{"compound": "(010) Pd2Sr2Zn3 surface", "space_group": "C2/m", "system": "10.3 Å film", "method": "HSEsol", "workfunction [eV]": 3.07}
{"compound": "Cl2I4Rb2Tc", "space_group": "C2/m", "method": "DFT (LDA)", "average DOS within approximately ±0.2 eV of the Fermi level [states/eV per atom]": 1.367}